Simulation summary

NiFe2Si3 (Cmmm, No. 65); r2SCAN meta-GGA; shear modulus 79 GPa; Young's modulus 212 GPa
Ti3C2N (P-3m1, No. 164); r2SCAN meta-GGA; shear modulus 212 GPa; Young's modulus 507 GPa